Simulation summary

According to GFN1-xTB (tight binding), rhombohedral B2Ga2Al3P7 (R3m) (remark: without LO-TO splitting) has a highest zone-center phonon of 650 cm-1.